First-principles data

(101) face of α-cristobalite (SiO2) bearing 4.9 single silanols (≡Si–OH) per square nanometre, reaction Ga-O-H* + SiH(NMe2)3 → Ga-O-SiH(NMe2)2* + HNMe2 (next cycle's ligand exchange; following O-H* + GaMe3 → O-GaMe2* + CH4 and then O-GaMe2* + H2O → O-GaMe(OH)* + CH4 and then O-GaMe(OH)* + H2O → O-Ga(OH)2* + CH4; the grafted Ga is bonded to one O and one OH of the surface), A_cell = 1.63 nm² by rev-vdW-DF2//r2SCAN+rVV10 (remark: r2SCAN+rVV10 missed its lab check on barriers; a barrierless path may exist; a higher saddle may lie on the way; a lower path may exist; the starting surface has a lower form) → activation energy Ea measured from the adsorbed state 0.79 eV, TS energy relative to isolated reactants -0.42 eV
F/Si(110) at a coverage of one F on every top-layer Si atom, etch step (*Si)(*SiF)2SiF + H2O(g) → (*Si)(*SiF)2Si(OH) + HF(g) (H2O replacing F), A_cell = 1.25 nm² by RPBE//r2SCAN+rVV10 (remark: r2SCAN+rVV10 missed its lab check on barriers) → Ea (from the adsorbed state) 1.39 eV, TS energy relative to isolated reactants 1.41 eV, reverse barrier from the adsorbed products 0.32 eV